Simulation summary

Formula & System & Method & Remark & Trap energy E_T − E_V for the -1/-2 transition, with respect to the In0.5Ga0.5As valence band [eV] \\
\hline
C on Ga's site with added H near the interface of Al2O3 on cation-terminated In0.5Ga0.5As(001) & 2.9 Å into the In0.5Ga0.5As from interface 1, its upper cation-terminated (001) face against Al2O3 & TASK & one site in one model; a metastable level in HSE06; includes a wider rearrangement of the stack; the same calculation in HSE06 missed its lab check & 0.70 \\